[HSE06] corundum (Al2O3), Pd on the Al site, charge -2, spin 1/2, about C1 symmetry, nucleus: O with 3 Al at 1.80 to 1.92 Å and 1 Pd at 2.30 Å, 2.3 Å from the atom with the most spin: ¹⁷O HFC principal value A_ii (lowest in magnitude) = -39.1 MHz, oxygen-17 hyperfine interaction tensor eigenvalue with the middle absolute value = -39.2 MHz, oxygen-17 hyperfine interaction tensor eigenvalue farthest from zero = -69.6 MHz, core contribution to the ¹⁷O Fermi contact term = 7.45 MHz
[HSE06] ordered Hf0.5Zr0.5O2 (No. 7), defect pair of Al on the Hf site and Ga on the Hf site, polar orthorhombic phase, Hf and Zr in alternate (001) planes, charge -1, spin 1/2, about C1 symmetry, nucleus: O with 1 Al at 1.85 Å and 1 Zr at 2.22 Å, with the most spin (remark: this charge is never the stable one): ¹⁷O HFC principal value A_ii (lowest in magnitude) = 64.2 MHz, oxygen-17 hyperfine interaction tensor eigenvalue with the middle absolute value = 64.8 MHz, oxygen-17 hyperfine interaction tensor eigenvalue farthest from zero = -274 MHz, core contribution to the ¹⁷O Fermi contact term = 96.8 MHz
[HSE06] m-HfO2, defect pair of Ti on the Hf site and the N interstitial, charge 0, spin 1/2, about C1 symmetry, nucleus: O with 1 N at 1.32 Å, 1 Ti at 1.94 Å and 2 Hf at 2.54 to 2.81 Å, part of the defect, 1.32 Å from the atom with the most spin (remark: this charge is never the stable one): ¹⁷O HFC principal value A_ii (lowest in magnitude) = 24.6 MHz, oxygen-17 hyperfine interaction tensor eigenvalue with the middle absolute value = 34.4 MHz, oxygen-17 hyperfine interaction tensor eigenvalue farthest from zero = -156 MHz, core contribution to the ¹⁷O Fermi contact term = 54.2 MHz
[HSE06] tetragonal HfSiO4 (No. 141), defect pair of F on the O site and P on the Si site, charge -1, spin 1/2, about C1 symmetry, nucleus: O with 1 P at 1.70 Å and 2 Hf at 2.11 to 2.16 Å, 1.7 Å from the atom with the most spin (remark: this charge is never the stable one): ¹⁷O HFC principal value A_ii (lowest in magnitude) = -55.0 MHz, oxygen-17 hyperfine interaction tensor eigenvalue with the middle absolute value = -56.3 MHz, oxygen-17 hyperfine interaction tensor eigenvalue farthest from zero = -112 MHz, core contribution to the ¹⁷O Fermi contact term = 14.1 MHz
[HSE06] hexagonal La2O3 (No. 164), defect pair of F on the O site and Zr on the La site, charge +1, spin 1/2, on the O site with 6 La at a mean 2.73 Å, about C1 symmetry, nucleus: O with 1 Zr at 2.16 Å and 3 La at 2.49 to 2.64 Å, 2.16 Å from the atom with the most spin: ¹⁷O HFC principal value A_ii (lowest in magnitude) = -12.7 MHz, oxygen-17 hyperfine interaction tensor eigenvalue with the middle absolute value = -12.7 MHz, oxygen-17 hyperfine interaction tensor eigenvalue farthest from zero = -18.0 MHz, core contribution to the ¹⁷O Fermi contact term = 0.75 MHz
[HSE06] cubic MgO (No. 225), defect pair of N on the O site and a Mg vacancy defect, charge -1, spin 1, about C2v symmetry, nucleus: O with 5 Mg at 1.99 to 2.06 Å, 3.05 Å from the atom with the most spin, mean of 4 alike: ¹⁷O HFC principal value A_ii (lowest in magnitude) = -0.09 MHz, oxygen-17 hyperfine interaction tensor eigenvalue with the middle absolute value = -0.11 MHz, oxygen-17 hyperfine interaction tensor eigenvalue farthest from zero = -7.13 MHz, core contribution to the ¹⁷O Fermi contact term = 1.72 MHz
[HSE06] rutile GeO2 (No. 136), Fe on the Ge site, charge -1, spin 5/2, about D2h symmetry, nucleus: O with 2 Ge at 1.84 to 1.85 Å and 1 Fe at 1.96 Å, 1.96 Å from the atom with the most spin, mean of 4 alike: ¹⁷O HFC principal value A_ii (lowest in magnitude) = -9.35 MHz, oxygen-17 hyperfine interaction tensor eigenvalue with the middle absolute value = -12.2 MHz, oxygen-17 hyperfine interaction tensor eigenvalue farthest from zero = -18.4 MHz, core contribution to the ¹⁷O Fermi contact term = 2.77 MHz
[HSE06] cubic Y2O3, defect pair of Hf on the Y site and an O self-interstitial, charge 0, spin 1/2, on the Y site with 6 O at a mean 2.28 Å, about C1 symmetry, nucleus: O with 4 Y at 2.23 to 2.32 Å, 2.82 Å from the atom with the most spin (remark: this charge is never the stable one): ¹⁷O HFC principal value A_ii (lowest in magnitude) = -0.86 MHz, oxygen-17 hyperfine interaction tensor eigenvalue with the middle absolute value = -0.91 MHz, oxygen-17 hyperfine interaction tensor eigenvalue farthest from zero = -14.2 MHz, core contribution to the ¹⁷O Fermi contact term = 3.59 MHz
[HSE06] antiferrodistortive TiSrO3, defect pair of Al on the Ti site and F on the O site, charge +1, spin 1/2, on the O site with 4 Sr and 2 Ti at a mean 2.49 Å, about C1 symmetry, nucleus: O with 2 Ti at 1.93 to 1.99 Å and 2 Sr at 2.65 to 2.66 Å, 2.83 Å from the atom with the most spin (remark: some of the distortion may be the host's own): ¹⁷O HFC principal value A_ii (lowest in magnitude) = -0.44 MHz, oxygen-17 hyperfine interaction tensor eigenvalue with the middle absolute value = -0.45 MHz, oxygen-17 hyperfine interaction tensor eigenvalue farthest from zero = -15.7 MHz, core contribution to the ¹⁷O Fermi contact term = 4.36 MHz
[HSE06] monoclinic ZrO2, In on the Zr site, charge +1, spin 1, about C1 symmetry, nucleus: O with 2 Zr at 2.17 to 2.32 Å and 1 In at 2.21 Å, with the most spin (remark: a lower, rearranged state exists): ¹⁷O HFC principal value A_ii (lowest in magnitude) = 37.3 MHz, oxygen-17 hyperfine interaction tensor eigenvalue with the middle absolute value = 40.6 MHz, oxygen-17 hyperfine interaction tensor eigenvalue farthest from zero = -148 MHz, core contribution to the ¹⁷O Fermi contact term = 54.3 MHz
[HSE06] ZrSiO4 (I41/amd), La on Zr's site next to a vacancy of O, charge 0, spin 1/2, about Cs symmetry, nucleus: O with 1 Si at 1.61 Å and 2 Zr at 2.15 to 2.31 Å, 1.61 Å from the atom with the most spin, mean of 2 alike (remark: this charge is never the stable one): ¹⁷O HFC principal value A_ii (lowest in magnitude) = -22.0 MHz, oxygen-17 hyperfine interaction tensor eigenvalue with the middle absolute value = -22.5 MHz, oxygen-17 hyperfine interaction tensor eigenvalue farthest from zero = -51.9 MHz, core contribution to the ¹⁷O Fermi contact term = 7.59 MHz
[HSE06] monoclinic Ga2O3, defect pair of Hf on the Ga site and a Ga vacancy defect, charge -1, spin 1/2, on the Ga site with 4 O at a mean 1.84 Å and the Ga site with 4 O at a mean 1.84 Å, about Cs symmetry, nucleus: O with 3 Ga at 1.86 to 2.04 Å, 2.73 Å from the atom with the most spin, mean of 2 alike (remark: this charge is never the stable one): ¹⁷O HFC principal value A_ii (lowest in magnitude) = 1.69 MHz, oxygen-17 hyperfine interaction tensor eigenvalue with the middle absolute value = 1.81 MHz, oxygen-17 hyperfine interaction tensor eigenvalue farthest from zero = -13.6 MHz, core contribution to the ¹⁷O Fermi contact term = 4.02 MHz
[HSE06] rutile SnO2 (P42/mnm), Y on Sn's site, charge +1, spin 1, about C2v symmetry, nucleus: O with 2 Sn at 2.16 Å and 1 Y at 2.40 Å, with the most spin, mean of 2 alike: ¹⁷O HFC principal value A_ii (lowest in magnitude) = 39.3 MHz, oxygen-17 hyperfine interaction tensor eigenvalue with the middle absolute value = 40.7 MHz, oxygen-17 hyperfine interaction tensor eigenvalue farthest from zero = -156 MHz, core contribution to the ¹⁷O Fermi contact term = 56.0 MHz